Computed values

Calculations on Ca4 O19 Os6 (space group No. 197) with r2SCAN yield a largest atomic moment of 0.59 μB, a magnetisation of 0.00 T and a lead of parallel spins over the best other order of -20 meV per magnetic atom.
With r2SCAN, we obtain for the (151) facet of Au2 Mg3 Zn1 (space group No. 65) a surface energy of 0.9 J/m2.
With r²SCAN+U, we obtain for O4 Ti1 V1 (space group No. 65) a formation energy of -2.9 eV/atom.
With HSE06, we obtain for As1 O3 Sc1 (space group No. 160) a lattice thermal conductivity in its best direction at 300 K by the Boltzmann equation in HSE06 of 13.92 W/(m K).
With r2SCAN, we obtain for the (10-12) facet of Sc$_2$InC MAX phase a surface energy of 1.3 J/m2.
Calculations on Al2 C3 N6 (space group No. 167) with r²SCAN+rVV10 yield a net magnetic moment of 0.0 μB/atom.
With r²SCAN+U, we obtain for MgAu2O4 (space group I41/amd) a net magnetic moment of 0.0 μB/atom.
Calculations on Ruddlesden-Popper Ba2SnO4 (space group I4/mmm) with HSE06 yield a calculated least direct gap of 4.81 eV, a density of 6.64 g/cm³ and an energy above competing phases of -31 meV/atom. In the lab, Ba2SnO4 (I4/mmm) shows a density of 6.4 g/cm³ (nanostructure, experimental, nanocrystalline powder, hydrostatic in toluene).
Calculations on chalcopyrite AgGaSe$_2$ with r2SCAN yield a net magnetic moment of 0.0 μB/atom.
With evGW0, we obtain for rock salt CaS (space group No. 225) a calculated band gap of 4.7 eV. When it is measured, the band gap is 4.4 eV.
With r²SCANh, we obtain for Ag2 Cd1 O4 (space group No. 141) a static dielectric constant of 12.
With r2SCAN, we obtain for Al1 Si1 W1 (space group No. 43) a shear modulus of 121 GPa and a Young's modulus of 303 GPa.
With r²SCAN+rVV10, we obtain for the (104) facet of In3 Mg4 Zn1 (space group No. 123) a work function of 3.9 eV.
With r²SCAN+rVV10, we obtain for As1 Br6 Cs2 Hg1 (space group No. 225) a spin polarisation of the current, negative for the minority spin of 0.00 %, a root-mean-square Fermi velocity of 7.23 10⁵ m/s, a lowest plasma frequency of any direction of 2.74 eV, a resistivity times mean free path of 48.6 10⁻¹⁶ Ω m², a resistivity times mean free path, along the best axis of 48.6 10⁻¹⁶ Ω m² and a resistivity times mean free path, along the worst axis of 48.6 10⁻¹⁶ Ω m².
Calculations on Al1 Cr1 Mg1 S4 (space group No. 74) with HSE06 yield a highest vibration at Γ, without the longitudinal shift, in HSE06 of 411 cm⁻¹, a strength of the strongest infrared line in HSE06 of 749 km/mol per formula unit, a strength per volume of all the infrared lines in HSE06 of 25.04 km/mol per Å³, a share of the strongest infrared line in the strength of all, in HSE06 of 23 % and a frequency of the strongest infrared line in HSE06 of 340 cm⁻¹.
With r2SCAN, we obtain for the (331) facet of L21 Au$_2$MnAl a work function of 4.6 eV.